{"formula": "bare tantalum(110)", "case": "reaction BuSH → SH* + C4H9* (BuSH = butanethiol), at a gas pressure of 10 Pa, in a 1.23 nm² simulation cell", "xc": "transition-state theory on rev-vdW-DF2//r²SCAN+rVV10", "remark": "this method missed its lab check on sticking probabilities; a lower path may exist; with estimated vibrations", "lg(r_net / s⁻¹) per site, competing pathways excluded, T = 150 °C": 4.4, "lg(r_net / s⁻¹) per site, competing pathways excluded, T = 250 °C": 4.4, "lg(r_net / s⁻¹) per site, competing pathways excluded, T = 350 °C": 4.3, "lg(r_net / s⁻¹) per site, competing pathways excluded, T = 450 °C": 4.3}
{"formula": "bare W(110)", "case": "reaction HfCp(NMe2)3 → Hf(C5H5)(NMe2)2* + NMe2* (HfCp(NMe2)3 = (cyclopentadienyl)tris(dimethylamido)hafnium) at a full inhibitor layer of C6H6 (bound by C6H6 → C6H5* + ½ H2; 2.7 per nm²), 1.48 nm² cell, gas at 10 Pa", "xc": "transition-state theory on optB88-vdW//r²SCAN+rVV10", "remark": "not checked against measurements; from a constrained structure, not a true saddle; the final products' energy is unknown; the inhibitors move aside, over an unknown barrier; with estimated vibrations", "lg(r_net / s⁻¹) per site, competing pathways excluded, T = 150 °C": -30.3, "lg(r_net / s⁻¹) per site, competing pathways excluded, T = 250 °C": -25.8, "lg(r_net / s⁻¹) per site, competing pathways excluded, T = 350 °C": -22.8}
{"formula": "hydroxylated monoclinic ZrO2(-111), with 4.5 bridging OH per nm²", "case": "reaction O-H* + Ru(EtCp)2 → O-Ru(EtCp)* + EtCpH (Ru(EtCp)2 = bis(ethylcyclopentadienyl)ruthenium) at a full inhibitor layer of bis(dimethylamino)dimethylsilane (bound by SiMe2(NMe2)2 + H* → SiC4H12N* + C2H7N; 2.3 per nm²), less one molecule per cell,, 1.33 nm² cell, gas at 10 Pa", "xc": "transition-state theory on r²SCAN+rVV10", "remark": "not checked against measurements; with estimated vibrations", "lg(r_net / s⁻¹) per site, competing pathways excluded, T = 150 °C": -20.4, "lg(r_net / s⁻¹) per site, competing pathways excluded, T = 250 °C": -16.9, "lg(r_net / s⁻¹) per site, competing pathways excluded, T = 350 °C": -14.5}
{"formula": "bare copper(111)", "case": "reaction [C2H5S]* + HfCp(NMe2)3 → NMe2* + [C2H5S]Hf(C5H5)(NMe2)2 (HfCp(NMe2)3 = (cyclopentadienyl)tris(dimethylamido)hafnium) at a full inhibitor layer of ethanethiol (bound by EtSH → C2H5S* + ½ H2; 6.1 per nm²), at a gas pressure of 10 Pa, in a 1.48 nm² simulation cell", "xc": "transition-state theory on rev-vdW-DF2//r²SCAN+rVV10", "remark": "not checked against measurements; a higher saddle may lie on the way; a surface atom is drawn up, over an unknown barrier; an inhibitor lifts off the surface, over an unknown barrier; an unconfirmed saddle; the separated products may be too high; with estimated vibrations", "lg(r_net / s⁻¹) per site, competing pathways excluded, T = 150 °C": -31.0, "lg(r_net / s⁻¹) per site, competing pathways excluded, T = 250 °C": -26.1, "lg(r_net / s⁻¹) per site, competing pathways excluded, T = 350 °C": -22.8}
{"formula": "amorphous SiO2 with 4.1 OH per nm²", "case": "reaction Ru(tmm)(CO)3 → Ru(tmm)(CO)2* + CO (Ru(tmm)(CO)3 = tricarbonyl(trimethylenemethane)ruthenium) at a full inhibitor layer of (tert-butyl)(dimethylamino)dimethylsilane (bound by SiMe2(tBu)(NMe2) + H* → SiC6H15* + C2H7N; 2.1 per nm²), 1.45 nm² cell, gas at 10 Pa", "xc": "transition-state theory on r²SCAN+rVV10", "remark": "not checked against measurements; from a constrained structure, not a true saddle; one patch of a glass that a learned potential made; the slab has a lower form; with estimated vibrations", "lg(r_net / s⁻¹) per site, competing pathways excluded, T = 150 °C": -20.8, "lg(r_net / s⁻¹) per site, competing pathways excluded, T = 250 °C": -17.1, "lg(r_net / s⁻¹) per site, competing pathways excluded, T = 350 °C": -14.6}
{"formula": "a-Ta₂O₅ slab with 4.7 surface OH per nm²", "case": "reaction [C2H3O2]H* + Ru(EtCp)2 → [C2H3O2]Ru(EtCp)* + EtCpH (Ru(EtCp)2 = bis(ethylcyclopentadienyl)ruthenium) at a full inhibitor layer of acetic acid (bound by AcOH + OH* → C2H3O2* + H2O; 3.9 per nm²), at a gas pressure of 10 Pa, in a 1.27 nm² simulation cell", "xc": "transition-state theory on rev-vdW-DF2//r²SCAN+rVV10", "remark": "not checked against measurements; one patch of a glass that a learned potential made; the reference layer relaxed to a lower form; the slab has a lower form; with estimated vibrations", "lg(r_net / s⁻¹) per site, competing pathways excluded, T = 150 °C": -12.3, "lg(r_net / s⁻¹) per site, competing pathways excluded, T = 250 °C": -9.9, "lg(r_net / s⁻¹) per site, competing pathways excluded, T = 350 °C": -8.3}
{"formula": "bare Mo(110)", "case": "reaction benzotriazole → C6H4N3* + H* (by C-H scission), 1.12 nm² cell, gas at 10 Pa", "xc": "transition-state theory on rev-vdW-DF2//r²SCAN+rVV10", "remark": "this method missed its lab check on sticking probabilities; assumes that the H is carried off; with estimated vibrations", "lg(r_net / s⁻¹) per site, competing pathways excluded, T = 150 °C": 4.3, "lg(r_net / s⁻¹) per site, competing pathways excluded, T = 250 °C": 4.3, "lg(r_net / s⁻¹) per site, competing pathways excluded, T = 350 °C": 4.3, "lg(r_net / s⁻¹) per site, competing pathways excluded, T = 450 °C": 4.3}
{"formula": "amorphous Si3N4 with 4.3 NH2 and 4.3 NH per nm²", "case": "reaction [C2H3O2]* + HfCp2Me2 → Me* + [C2H3O2]Hf(C5H5)2Me (HfCp2Me2 = bis(cyclopentadienyl)dimethylhafnium) at a full inhibitor layer of acetic acid (bound by AcOH + NH2* → C2H3O2* + NH3; 4.3 per nm²), less one molecule per cell,, 1.16 nm² cell, gas at 10 Pa", "xc": "transition-state theory on ωB97M-V//r²SCAN+rVV10", "remark": "not checked against measurements; its edge-sharing tetrahedra may be unusually reactive; one patch of a glass that a learned potential made; the slab has a lower form; with estimated vibrations", "lg(r_net / s⁻¹) per site, competing pathways excluded, T = 150 °C": -18.9, "lg(r_net / s⁻¹) per site, competing pathways excluded, T = 250 °C": -15.9, "lg(r_net / s⁻¹) per site, competing pathways excluded, T = 350 °C": -13.9}
{"formula": "AlN(0001) with three NH₂ and one NH₃ per four surface Al atoms", "case": "reaction N-H* + HfCpCl3 → N-HfCl3* + CpH (HfCpCl3 = trichloro(cyclopentadienyl)hafnium), at a gas pressure of 10 Pa, in a 1.00 nm² simulation cell", "xc": "transition-state theory on optB88-vdW//r²SCAN+rVV10", "remark": "r2SCAN+rVV10 missed its lab check on sticking probabilities; the polar slab has an unscreened field; the saddle may be that of another motion; with estimated vibrations", "lg(r_net / s⁻¹) per site, competing pathways excluded, T = 150 °C": -12.8, "lg(r_net / s⁻¹) per site, competing pathways excluded, T = 250 °C": -11.0, "lg(r_net / s⁻¹) per site, competing pathways excluded, T = 350 °C": -9.7, "lg(r_net / s⁻¹) per site, competing pathways excluded, T = 450 °C": -8.8}
{"formula": "bare ruthenium(0001)", "case": "reaction MoO2Cl2 → MoOCl* + O* + Cl* (in which further bonds part too), at a gas pressure of 10 Pa, in a 1.01 nm² simulation cell", "xc": "transition-state theory on r²SCAN+rVV10", "remark": "this method missed its lab check on sticking probabilities; a higher saddle may lie on the way; other bonds change too; the adsorbed molecule has a nearly broken bond; the product can fall back, so it assumes a further step that takes 1 s; the saddle may be that of another motion; with estimated vibrations", "lg(r_net / s⁻¹) per site, competing pathways excluded, T = 150 °C": 0.6, "lg(r_net / s⁻¹) per site, competing pathways excluded, T = 250 °C": 0.5, "lg(r_net / s⁻¹) per site, competing pathways excluded, T = 350 °C": 0.5, "lg(r_net / s⁻¹) per site, competing pathways excluded, T = 450 °C": 0.4}
{"formula": "amorphous HfO2 with 6.7 OH per nm²", "case": "reaction Ru(tmm)(CO)3 → Ru(tmm)(CO)2* + CO (Ru(tmm)(CO)3 = tricarbonyl(trimethylenemethane)ruthenium) at a full inhibitor layer of aniline (bound by aniline + OH* → C6H6N* + H2O; 4.2 per nm²), less one molecule per cell,, 1.19 nm² cell, gas at 10 Pa", "xc": "transition-state theory on rev-vdW-DF2//r²SCAN+rVV10", "remark": "not checked against measurements; from a constrained structure, not a true saddle; one patch of a glass that a learned potential made; with estimated vibrations", "lg(r_net / s⁻¹) per site, competing pathways excluded, T = 150 °C": -26.9, "lg(r_net / s⁻¹) per site, competing pathways excluded, T = 250 °C": -21.9, "lg(r_net / s⁻¹) per site, competing pathways excluded, T = 350 °C": -18.4}
{"formula": "amorphous Si₂N₂O (1.7 NH₂/nm², 3.4 OH/nm², 3.4 NH/nm²)", "case": "reaction BuSH → SBu* + H* (by S-H scission, opening one of the surface's Si-N bonds; BuSH = butanethiol), at a gas pressure of 10 Pa, in a 1.18 nm² simulation cell", "xc": "transition-state theory on ωB97M-V//r²SCAN+rVV10", "remark": "r2SCAN+rVV10 missed its lab check on sticking probabilities; its edge-sharing tetrahedra may be unusually reactive; one patch of a glass that a learned potential made; the product can fall back, so it assumes a further step that takes 1 s; the slab has a lower form; with estimated vibrations", "lg(r_net / s⁻¹) per site, competing pathways excluded, T = 150 °C": -13.6, "lg(r_net / s⁻¹) per site, competing pathways excluded, T = 250 °C": -11.3, "lg(r_net / s⁻¹) per site, competing pathways excluded, T = 350 °C": -9.7, "lg(r_net / s⁻¹) per site, competing pathways excluded, T = 450 °C": -9.6}
{"formula": "clean TiN(100)", "case": "reaction Ru(PhEt)(Et-chd) → Ru(PhEt)* + Et-chd* (Ru(PhEt)(Et-chd) = (1-ethyl-1,4-cyclohexadiene)(ethylbenzene)ruthenium) at a full inhibitor layer of bis(dimethylamino)dimethylsilane (bound by SiMe2(NMe2)2 → SiC4H12N* + C2H6N*; 1.1 per nm²), less one molecule per cell,, at a gas pressure of 10 Pa, in a 1.78 nm² simulation cell", "xc": "transition-state theory on optB88-vdW//r²SCAN+rVV10", "remark": "not checked against measurements; a by-product's leaving isn't counted; from a constrained structure, not a true saddle; its electronic state is in doubt; with estimated vibrations", "lg(r_net / s⁻¹) per site, competing pathways excluded, T = 150 °C": 4.1, "lg(r_net / s⁻¹) per site, competing pathways excluded, T = 250 °C": 4.0, "lg(r_net / s⁻¹) per site, competing pathways excluded, T = 350 °C": 3.6}
{"formula": "a-Al₂O₃ slab with 7.2 surface OH per nm²", "case": "reaction [C6H5N]H* + Mo(NtBu)2(NMe2)2 → [C6H5N]Mo(NtBu)2(NMe2)* + HNMe2 (Mo(NtBu)2(NMe2)2 = bis(tert-butylimido)bis(dimethylamido)molybdenum) at a full inhibitor layer of aniline (bound by aniline + OH* → C6H6N* + H2O; 4.5 per nm²), less one molecule per cell,, at a gas pressure of 10 Pa, in a 1.11 nm² simulation cell", "xc": "transition-state theory on r²SCAN+rVV10", "remark": "not checked against measurements; crowded by its periodic images; one patch of a glass that a learned potential made; the slab has a lower form; with estimated vibrations", "lg(r_net / s⁻¹) per site, competing pathways excluded, T = 150 °C": -28.0, "lg(r_net / s⁻¹) per site, competing pathways excluded, T = 250 °C": -23.7, "lg(r_net / s⁻¹) per site, competing pathways excluded, T = 350 °C": -20.8}
{"formula": "a-TiO₂ slab with 4.1 surface OH per nm²", "case": "reaction O-H* + Ru(tmm)(CO)3 → O-Ru(CO)3(tmm·H)* (Ru(tmm)(CO)3 = tricarbonyl(trimethylenemethane)ruthenium) at a full inhibitor layer of aniline (bound by aniline + OH* → C6H6N* + H2O; 2.7 per nm²), at a gas pressure of 10 Pa, in a 1.46 nm² simulation cell", "xc": "transition-state theory on r²SCAN+rVV10", "remark": "not checked against measurements; an unconfirmed saddle; one patch of a glass that a learned potential made; other bonds change too; with estimated vibrations", "lg(r_net / s⁻¹) per site, competing pathways excluded, T = 150 °C": -9.2, "lg(r_net / s⁻¹) per site, competing pathways excluded, T = 250 °C": -7.7, "lg(r_net / s⁻¹) per site, competing pathways excluded, T = 350 °C": -6.7}
{"formula": "clean C54-TiSi₂(001) surface", "case": "reaction Ru(tmm)(CO)3 → Ru(tmm)(CO)2* + CO* (Ru(tmm)(CO)3 = tricarbonyl(trimethylenemethane)ruthenium) at a full inhibitor layer of acetylacetone (enol) (bound by Hacac → C5H7O2* + H*; 2.6 per nm²), at a gas pressure of 10 Pa, in a 1.57 nm² simulation cell", "xc": "transition-state theory on optB88-vdW//r²SCAN+rVV10", "remark": "not checked against measurements; a higher saddle may lie on the way; from a constrained structure, not a true saddle; other bonds change too; the inhibitors move aside, over an unknown barrier; the product can fall back, so it assumes a further step that takes 1 s; the slab has a lower form; with estimated vibrations", "lg(r_net / s⁻¹) per site, competing pathways excluded, T = 150 °C": -33.7, "lg(r_net / s⁻¹) per site, competing pathways excluded, T = 250 °C": -30.2, "lg(r_net / s⁻¹) per site, competing pathways excluded, T = 350 °C": -27.8}
{"formula": "a-MoO₃ with 4.1 OH/nm² (Mo native oxide model)", "case": "reaction HfCp2Me2 → Hf(C5H5)2Me* + Me* (HfCp2Me2 = bis(cyclopentadienyl)dimethylhafnium), at a gas pressure of 10 Pa, in a 1.46 nm² simulation cell", "xc": "transition-state theory on r²SCAN+rVV10", "remark": "this method missed its lab check on sticking probabilities; an upper limit; from a constrained structure, not a true saddle; one patch of a glass that a learned potential made; with estimated vibrations", "lg(r_net / s⁻¹) per site, competing pathways excluded, T = 150 °C": -3.9, "lg(r_net / s⁻¹) per site, competing pathways excluded, T = 250 °C": -3.5, "lg(r_net / s⁻¹) per site, competing pathways excluded, T = 350 °C": -3.3, "lg(r_net / s⁻¹) per site, competing pathways excluded, T = 450 °C": -3.1}
{"formula": "dimerized (100) face of Si₀.₅Ge₀.₅ (2×1 reconstruction, every dimer atom singly H-terminated)", "case": "reaction Ge-H* + HfCl4 → Ge-HfCl3* + HCl, at a gas pressure of 10 Pa, in a 1.22 nm² simulation cell", "xc": "transition-state theory on r²SCAN+rVV10", "remark": "this method missed its lab check on sticking probabilities; one random arrangement of the alloy; with estimated vibrations", "lg(r_net / s⁻¹) per site, competing pathways excluded, T = 150 °C": -11.4, "lg(r_net / s⁻¹) per site, competing pathways excluded, T = 250 °C": -9.1, "lg(r_net / s⁻¹) per site, competing pathways excluded, T = 350 °C": -7.5, "lg(r_net / s⁻¹) per site, competing pathways excluded, T = 450 °C": -6.3}